Q: What does r2SCAN give for the Pt-Cu compound Pt2Cu3 (No. 166)?
A: The mean interband contribution to Im ε between 800 and 2500 nm is 44.9, the volume-normalized absorption cross-section of a small spherical particle in water, averaged over λ = 700–1350 nm is 3.0 μm² per μm³ and the volume-normalized absorption cross-section of a small spherical particle in water, averaged over λ = 400–700 nm is 18.8 μm² per μm³.

Q: What does r2SCAN give for CaGaGe (P63/mmc)?
A: The magnetic moment is 0.00 μB/atom.

Q: What does r2SCAN give for the Ti-Ni-Al compound TiNi3Al2 (No. 164)?
A: The r2SCAN London penetration depth λL in the clean limit, including any SOC correction is 71 nm, the r2SCAN superconducting coherence length in the clean limit, including any spin-orbit correction is 631 nm, the product λ⟨ω²⟩ of EPC constant and mean square phonon frequency in r2SCAN, with any SOC correction is 151 meV² and the ωln is 15.4 meV.

Task: estimate the r2SCAN+rVV10 result for Bi3SbTe2 (No. 15).
Answer: theoretical Eg 0.00 eV

Task: estimate the r2SCAN+rVV10 result for the (31-1) surface of AgMg2InSe4 (Cm).
Answer: surface energy 0.55 J m-2

Task: estimate the r2SCANh result for LiO9P3Pb (No. 2).
Answer: theoretical smallest direct gap 6.26 eV, theoretical E_gap with SO coupling 5.53 eV, crystal density 4.23 g/cm3 and energy above the convex hull of competing phases 2 meV/atom

Q: What does r2SCAN give for Cu2S2SeZr (No. 12)?
A: The crystal density is 4.96 g/cm3, the energy above the convex hull of competing phases is 2 meV/atom and the cohesive energy Ec is 4.64 eV/atom.

Task: estimate the r2SCAN+rVV10 result for a (10-14)-oriented sodium indate surface (No. 166).
Answer: surface energy 0.95 J m-2

Task: estimate the r2SCAN+rVV10 with independent particles and HSE06's gap, at long wavelengths result for Al2SiTe (No. 12).
Answer: independent-particle birefringence Δn in the long-wavelength limit 0.147 and static refractive index in the independent-particle approximation 3.20

Q: What does r2SCAN give for the (103) surface of Y2CoAl8 (P4/mmm) (no spin)?
A: The WF is 3.99 eV.

Q: What does r2SCAN+U give for PbCr2TeO8 (Cmmm)?
A: The formation energy from the elements is -1.64 eV/atom.

Task: estimate the r2SCAN result for the (301) surface of Ti4Ni4Si7 (I4/mmm) (no spin).
Answer: surface energy 1.99 J m-2